vapor-phase conversion of Nb(CH3)3Cl2 and Zn(C2H5)2 into Nb(C2H5)(CH3)2Cl2 and Zn(C2H5)(CH3) by exchange of ligands / ωB97X-D3(BJ) / R_Nb–C (reacting bond in reactant 1): 2.13 Å / Nb–C Mayer bond order in the first reactant (reacting bond): 1.13 / q(Nb) (Hirshfeld, reactant 1): 0.79 e / reacting Zn-C bond distance in reactant 2: 1.96 Å / MBO(Zn–C) for the reacting bond in the second reactant: 0.97 / zinc partial charge in reactant 2 (Hirshfeld scheme): 0.48 e
reactant-side complex (gas-phase protolysis, Nb(CH3)3Cl2 + N2H4 → Nb(NH2NH)(CH3)2Cl2 + CH4), spin singlet / ωB97X-D3(BJ) / Nb–C distance (bond broken in the reaction): 2.23 Å / bond order (Mayer) of the Nb–C bond broken on going from reactants to products: 0.99 / H–N distance (bond broken in the reaction): 1.01 Å / bond order (Mayer) of the H–N bond broken on going from reactants to products: 0.93 / distance between the Nb and N atoms that become bonded in the reaction: 2.27 Å / Mayer bond index of the Nb-N bond that the reaction creates: 0.81